formula  space group  functional  calculated band gap [eV]
Ge2Te3  R-3m  vdW-DF3-opt1  0.00
tetragonal Hf₃GeO₈  No. 121  DD-RSH-CAM  7.49
monoclinic Ti₂HfScC₄  No. 10  HSE06  0.00
rhombohedral Y₂NiGeO₆  No. 148  RS-DDH  4.98